DFT results

Compound  System  Theory  Remark  min E_seg vs. substitutional solute in bulk Rh (E_seg < 0: segregation favored) [eV]
P solute atom at the Σ3 (112) symmetric tilt grain boundary about [1-10] in fcc Rh  one solute atom per 0.71 nm²  DFT (PBEsol)  the same calculation in r2SCAN missed its lab check  -1.29